- GaN(10-10) slab, initially bare, with Cl surface coverage of 6.1 atoms per square nanometre, 0.99 nm² cell: r²SCAN+rVV10 (remark: a rebuilt layer, which a real surface needn't reach; from a provisional projection) mean ICOHP per Cl–Ga bond, added Cl with 2 Ga neighbours -4.21 eV, mean BO(Cl–Ga) by ICOBI, added Cl bonded to 2 Ga 0.54